{"compound": "Al₃CuTi₂", "space_group": "R-3m, #166", "method": "DFT (r2SCAN)", "net moment [μB/atom]": 0.30}
{"compound": "Ag₂Cs₃F₇", "space_group": "I4/mmm, #139", "method": "DFT (r2SCAN)", "net moment [μB/atom]": 0.00}
{"compound": "CoCuKCl₅", "space_group": "C2/c, #15", "method": "r2SCAN+U+rVV10", "net moment [μB/atom]": 0.00}
{"compound": "TcMgSr₂O₆", "space_group": "Fm-3m, #225", "method": "DFT (r2SCAN)", "net moment [μB/atom]": 0.10}